Computed values

* perovskite-structured NdScO3, stress-free, space group Pnma, pseudocubic axes a ≤ b ≤ c, single domain at 0 K and fixed strain: DFT (PBEsol) lowest principal static dielectric constant 23.1, principal static dielectric constant ε_2 (ε_1 ≤ ε_2 ≤ ε_3) 25.4, static relative permittivity ε_r (maximum principal value) 27.0
* rutile-structured TiO2 with 1 aluminum substituted for titanium and 1 interstitially incorporated lithium per 8 formula units, lowest arrangement found, stress-free, space group P1, the ideal rutile cell's axes a ≤ b, single domain at 0 K and fixed strain: r2SCAN+rVV10 with PBEsol's Born charges and ε∞ (remark: this method missed its lab check; the cell is polar, so this may be a frozen ferroelectric's response; undoped rutile TiO2 comes out much too soft) lowest principal static dielectric constant 54.1, principal static dielectric constant ε_2 (ε_1 ≤ ε_2 ≤ ε_3) 70.8, static relative permittivity ε_r (maximum principal value) 101
* rutile-structured TiO2 with 2 scandium substituted for titanium and 2 interstitially incorporated hydrogen per 8 formula units, lowest arrangement found, stress-free, space group P1, the ideal rutile cell's axes a ≤ b, single domain at 0 K and fixed strain: DFT-LDA (remark: the same calculation in r2SCAN+rVV10 missed its lab check; undoped rutile TiO2 comes out much too soft) lowest principal static dielectric constant 41.7, principal static dielectric constant ε_2 (ε_1 ≤ ε_2 ≤ ε_3) 44.8, static relative permittivity ε_r (maximum principal value) 53.3
* coherent rutile TiO2/ZrO2 multilayer with periodic (101) stacking, 1 and 1 cation planes in turn, stress-free, space group Pc, the ideal rutile cell's axes, single domain at 0 K and fixed strain: r2SCAN+rVV10 with PBEsol's Born charges and ε∞ (remark: this method missed its lab check; the cell is polar, so this may be a frozen ferroelectric's response; undoped rutile TiO2 comes out much too soft) lowest principal static dielectric constant 40.1, principal static dielectric constant ε_2 (ε_1 ≤ ε_2 ≤ ε_3) 52.6, static relative permittivity ε_r (maximum principal value) 61.7
* rutile-structured TiO2 with Ti-site co-substitution of 1 Al and 1 Ta per 8-f.u. supercell, lowest arrangement found, (110) film clamped to the lattice of SnO2, space group Cm, the ideal rutile cell's axes a ≤ b, single domain at 0 K and fixed strain: r2SCAN+rVV10 with PBEsol's Born charges and ε∞ (remark: this method missed its lab check; functionals give different space groups; for one orientation of the dopants; the cell is polar, so this may be a frozen ferroelectric's response; undoped rutile TiO2 comes out much too soft) lowest principal static dielectric constant 52.3, principal static dielectric constant ε_2 (ε_1 ≤ ε_2 ≤ ε_3) 76.9, static relative permittivity ε_r (maximum principal value) 122
* rutile TiO2 with 2 Dy for Ti and 1 O vacancy in 12 formula units, lowest arrangement found, stress-free, space group P1, the ideal rutile cell's axes a ≤ b, single domain at 0 K and fixed strain: DFT-LDA (remark: the same calculation in r2SCAN+rVV10 missed its lab check; the rutile cell is partly reconstructed; the rutile cell can't hold a distortion that may lower it; a very soft mode makes the permittivity uncertain along one axis; functionals disagree over twofold along one direction; the cell is polar, so this may be a frozen ferroelectric's response; undoped rutile TiO2 comes out much too soft) lowest principal static dielectric constant 20.6, principal static dielectric constant ε_2 (ε_1 ≤ ε_2 ≤ ε_3) 44.9, static relative permittivity ε_r (maximum principal value) 154
* perovskite LaAlO3, (111) film at 0% biaxial strain, space group Imma, pseudocubic axes a ≤ b ≤ c, single domain at 0 K and fixed strain: DFT-LDA (remark: not checked against measurements) lowest principal static dielectric constant 24.1, principal static dielectric constant ε_2 (ε_1 ≤ ε_2 ≤ ε_3) 25.1, static relative permittivity ε_r (maximum principal value) 27.2
* Ga-doped rutile TiO2 with 2 Ga replacing Ti and 1 O vacancy per 8 formula units, lowest arrangement found, (110) film at +2% biaxial strain, space group P1, the ideal rutile cell's axes a ≤ b, single domain at 0 K and fixed strain: DFT (PBEsol) (remark: the same calculation in r2SCAN+rVV10 missed its lab check; for one orientation of the dopants; the cell is polar, so this may be a frozen ferroelectric's response; undoped rutile TiO2 comes out much too soft) lowest principal static dielectric constant 38.6, principal static dielectric constant ε_2 (ε_1 ≤ ε_2 ≤ ε_3) 62.9, static relative permittivity ε_r (maximum principal value) 75.7
* Zr-substituted perovskite SrTiO3 (6 Zr on Ti sites per 8 formula units), one quasi-random cell, stress-free, space group P21, pseudocubic axes a ≤ b ≤ c, single domain at 0 K and fixed strain: DFT-LDA (remark: the same calculation in r2SCAN+rVV10 missed its lab check; the cell is polar, so this may be a frozen ferroelectric's response; omits the quantum motion that keeps real SrTiO3 non-polar) lowest principal static dielectric constant 35.4, principal static dielectric constant ε_2 (ε_1 ≤ ε_2 ≤ ε_3) 41.3, static relative permittivity ε_r (maximum principal value) 55.2
* periodically repeated stack of (001)-oriented TiO2 and HfO2 layers on a common anatase lattice, 1 and 1 cation planes in turn, stress-free, space group C2, the ideal anatase cell's axes a ≤ b, single domain at 0 K and fixed strain: DFT (PBEsol) (remark: the same calculation in r2SCAN+rVV10 missed its lab check; the cell is polar, so this may be a frozen ferroelectric's response) lowest principal static dielectric constant 13.9, principal static dielectric constant ε_2 (ε_1 ≤ ε_2 ≤ ε_3) 24.5, static relative permittivity ε_r (maximum principal value) 74.0
* perovskite CaTiO3 with 1 Y_Ti and 1 Nb_Ti substitutions in 8 formula units, lowest arrangement found, stress-free, space group P1, pseudocubic axes a ≤ b ≤ c, single domain at 0 K and fixed strain: DFT (PBEsol) (remark: the same calculation in r2SCAN+rVV10 missed its lab check; the cell is polar, so this may be a frozen ferroelectric's response; r2SCAN+rVV10 overestimates undoped CaTiO3's permittivity) lowest principal static dielectric constant 87.6, principal static dielectric constant ε_2 (ε_1 ≤ ε_2 ≤ ε_3) 117, static relative permittivity ε_r (maximum principal value) 198
* rocksalt SrO/BaO (110) superlattice, 3 and 1 cation planes in turn, stress-free, space group Pmmm, pseudocubic axes a ≤ b, single domain at 0 K and fixed strain: r2SCAN+rVV10 with PBEsol's Born charges and ε∞ (remark: not checked against measurements) lowest principal static dielectric constant 23.7, principal static dielectric constant ε_2 (ε_1 ≤ ε_2 ≤ ε_3) 25.5, static relative permittivity ε_r (maximum principal value) 32.6
* perovskite BaTiO3 with 1 Y_Ti and 1 Nb_Ti substitutions in 8 formula units, lowest arrangement found, stress-free, space group Cm, pseudocubic axes a ≤ b ≤ c, single domain at 0 K and fixed strain: DFT (PBEsol) (remark: the same calculation in r2SCAN+rVV10 missed its lab check; the cell is polar, so this may be a frozen ferroelectric's response) lowest principal static dielectric constant 24.6, principal static dielectric constant ε_2 (ε_1 ≤ ε_2 ≤ ε_3) 43.4, static relative permittivity ε_r (maximum principal value) 57.0
* Ruddlesden-Popper Sr2HfO4, (001) film at -2% biaxial strain, space group Pbca, the ideal Ruddlesden-Popper cell's axes a ≤ b, single domain at 0 K and fixed strain: DFT (PBEsol) (remark: not checked against measurements) lowest principal static dielectric constant 14.5, principal static dielectric constant ε_2 (ε_1 ≤ ε_2 ≤ ε_3) 22.2, static relative permittivity ε_r (maximum principal value) 33.5
* rutile-phase TiO2 with 1 substitutional Zr on the Ti sublattice per 8-formula-unit supercell, (110) film clamped to the lattice of RuO2, space group P1, the ideal rutile cell's axes a ≤ b, single domain at 0 K and fixed strain: DFT (PBEsol) (remark: the same calculation in r2SCAN+rVV10 missed its lab check; a very soft mode makes the permittivity uncertain normal to the film; functionals give different space groups; for one orientation of the dopants; the cell is polar, so this may be a frozen ferroelectric's response; undoped rutile TiO2 comes out much too soft) lowest principal static dielectric constant 167, principal static dielectric constant ε_2 (ε_1 ≤ ε_2 ≤ ε_3) 237, static relative permittivity ε_r (maximum principal value) 1200
* rutile-structured TiO2 with Ti-site co-substitution of 1 Al and 1 Ta per 8-f.u. supercell, lowest arrangement found, (110) film at -2% biaxial strain, space group Cm, the ideal rutile cell's axes a ≤ b, single domain at 0 K and fixed strain: DFT-LDA (remark: the same calculation in r2SCAN+rVV10 missed its lab check; for one orientation of the dopants; the cell is polar, so this may be a frozen ferroelectric's response; undoped rutile TiO2 comes out much too soft) lowest principal static dielectric constant 37.7, principal static dielectric constant ε_2 (ε_1 ≤ ε_2 ≤ ε_3) 53.4, static relative permittivity ε_r (maximum principal value) 95.5